With r²SCAN+rVV10, we obtain for the reaction O-GaMe2* + H2O + H2O → O-GaMe(OH)* + CH4 + H2O (co-reactant's ligand exchange; following O-H* + GaMe3 → O-GaMe2* + CH4; the grafted Ga is bonded to one O and one OH of the surface) on hydroxylated (101) surface of α-cristobalite SiO₂, 4.9 OH nm⁻², all single silanols (1.63 nm² cell) a H-O distance at the transition state (a bond that the reaction forms) of 1.00 Å, a H-C distance at the transition state (a bond that the reaction forms) of 1.41 Å, a Ga-O distance at the transition state (a bond that the reaction forms) of 1.89 Å, a O-H distance at the transition state (a bond that the reaction breaks, shorter of two) of 1.25 Å, a O-H distance at the transition state (a bond that the reaction breaks, longer of two) of 1.65 Å and a Ga-C distance at the transition state (a bond that the reaction breaks) of 2.13 Å.